Calculated properties

We ran r2SCAN+D3(BJ) on a two-dimensional structure of ScSbSe2Te (No. 8) (1-layer) (remark: doubtful) and found that its E_vac − E_VBM is 4.9 eV.
We ran DFT (PBEsol) on SrS2(010) (No. 15) (9.0 Å thick) and found that its E_vac − E_VBM is 4.5 eV.
We ran optB88-vdW on a two-dimensional structure of Hf3S2SeTe3 (No. 157) (3-layer stack) (remark: doubtful) and found that its E_vac − E_VBM is 4.9 eV.
When a two-dimensional structure of ZrBrCl is calculated with HISS (remark: doubtful), the E_vac − E_VBM is 4.5 eV.